Computed values

At the r2SCAN+U level, V₄Mo₂O₁₃ (C2/m) shows a B_0 of 168 GPa. According to r2SCAN, SmYS₂ (R-3m) has a B_0 of 99 GPa. At the r2SCAN level, Eu₂Pd₃AuGa₄ (P4mm) shows a B_0 of 91 GPa. According to r2SCAN, MgGa2SnN4 (Pmn21) has a B_0 of 162 GPa. At the r2SCAN level, HfN (P63/mmc) shows a B_0 of 274 GPa. In the lab, HfN (rock salt, Fm-3m) shows a bulk modulus of 306 GPa (from single-crystal elastic constants). At the r2SCAN+D4 level, C₁₃H₉N₅Cl₂ (P-1) shows a B_0 of 10 GPa. According to r2SCAN, FeCo₈ (I4/mmm) has a B_0 of 205 GPa. According to r2SCAN, Ti₂NbTl (Cmcm) has a B_0 of 125 GPa.